First-principles data

hafnium zirconium oxide HfZrO4 (space group Pc), substitutional Al on the Zr site (Al_Zr), net spin moment: 2 μB for charge +1, 1 μB for charge 0
functional: DD-r2SCAN
remark: the same atoms are lower as another defect; from an extrapolated curve; such values missed their lab check
relaxation energy in charge state +1, from the equilibrium geometry of charge state 0: 1.21 eV
S_HR in charge state +1, from the geometry of charge state 0: 37

saddle point for the gas-phase SiCl4 + CH3C(O)OH → SiCl3OC(CH3)(O) + HCl protonolysis reaction, singlet-state reaction
functional: ωB97X-D3(BJ)
length of the developing hydrogen–chlorine bond: 1.61 Å
MBO of the forming H–Cl bond: 0.47

wurtzite CdS, substitutional Rh on the Cd site (Rh_Cd)
functional: r2SCAN+rVV10 with HSE06 band edges
remark: such peaks were too low in GaN
emission maximum assuming radiative electron capture by a center of charge +1: 1.20 eV

amorphous GaZnO_x (Ga/Zn = 2/1), Ga atom (bonded to 4 O at 1.84 to 1.92 Å), melt-quench model no. 5, without defects
functional: r²SCAN
remark: such values missed their lab check; a learned potential made the glass
nuclear quadrupole coupling constant C_Q of ⁷¹Ga: -12.9 MHz
η_Q: 0.82